{"compound": "MnCr5O16", "space_group": "P2_1/c", "method": "r2SCAN+U", "remark": "the magnetic order is undecided", "magnetization M [Bohr magnetons per atom]": 0.0}
{"compound": "CdFeF4", "space_group": "P2/c", "system": "start: HSE06", "method": "G₀W₀@HSE06", "Eg (G0W0/HSE06) [eV]": 3.94, "minimum spin-conserving direct band gap (HSE06+G0W0) [eV]": 4.03, "splitting between majority- and minority-spin conduction band edges in HSE06-based G0W0 [eV]": 0.00, "energy separation between spin-up and spin-down valence band maxima from one-shot GW on HSE06 [eV]": 0.00}
{"compound": "GeSi2O6", "space_group": "I-42d", "method": "DFT (r2SCAN)", "E_form [eV atom⁻¹]": -2.6}
{"compound": "NaPt2Se3", "space_group": "R-3m", "method": "hybrid DFT (HSE06)", "calculated minimum direct band gap [eV]": 1.25}